Simulation summary

[vdW-DF-C09] HfZrMoRh (F-43m): density of states within about 0.4 eV of the Fermi energy = 0.836 states/eV per atom